First-principles data

r²SCAN predicts that CaNiSnN2 (R3m, No. 160) has a heat of formation of -0.3 eV/atom.
r²SCAN predicts that Co3Se4 (P-31m) has a calculated E_gap of 0.0 eV.
r²SCAN predicts that HfSi6 (Immm, No. 71) has a volume of 16 A^3/atom.
r²SCAN gives Mg2Sc2O5 (P2/m, No. 10) a calculated Eg (direct) of 4.45 eV.
r²SCAN gives Co2TiSi (P6_3/mmc, No. 194) a B0 of 184 GPa.
r²SCAN gives SrBiNbO5 (P-1) a crystallographic density Dx of 6.93 g/cm3, a formation energy ΔEcp relative to the most competing phases of 15 meV atom⁻¹ and a cohesive energy per atom of 5.68 eV/atom.
r²SCAN predicts that the Sr2Ta4H13 (331) surface (F-43m, No. 216) (remark: perhaps lowered by a distortion) has a surface formation energy of 1.1 J m⁻².
r²SCAN predicts that MnCoGa (I-4m2, No. 119) has a shear modulus μ of 39 GPa and an elastic modulus of 105 GPa.
r²SCAN predicts that Ga3AlO6 (C2/c, No. 15) has a total magnetic moment per atom of 0.0 μB/atom.
r²SCAN predicts that Ca4SnBi4 (Pc, No. 7) has a volume of 34 A^3/atom.
r2SCAN+rVV10 predicts that NiSc2Se5 (Cm, No. 8) (remark: the magnetic order is undecided) has a total magnetic moment per atom of 0.0 μB/atom.
PBEsol+DMFT at 600 K with a fixed double counting, paramagnetic predicts that CsTi3Bi3 (Immm, No. 71) (double counting: fixed, bands: pbesol, kelvin: 600) has a charge gap of the paramagnetic DMFT solution of 0.0 eV, a DMFT quasiparticle mass enhancement m*/mb of 1.73, a Sommerfeld constant per formula unit calculated within DMFT of 57.5 mJ/(mol K²), a largest dynamically screened local magnetic moment along a single axis in the paramagnetic phase (DMFT) of 0.89 μ_B and a maximum root-mean-square z component of the instantaneous local moment in DMFT of 1.80 μ_B.